Calculated properties

| Crystal | Symmetry | Case | Functional | Remark | Hole mass (harmonic mean over directions) [m_e] |
|---|---|---|---|---|---|
| MoAsF | R3m | +1.5% uniaxial strain along [1-100] | r²SCAN | doubtful | 1.530 |